trigonal GaAl5 (space group P-3m1), neutral V_{Ga} defect, 24-atom host supercell by PBEsol -> electronic density of states near the Fermi level (within about 0.4 eV) 0.407 states/eV per atom
triclinic RbHg (space group P-1) by PBEsol -> calculated band gap 0.00 eV; vs experiment: RbHg (phase not stated): band gap 0 eV (a metal, no gap)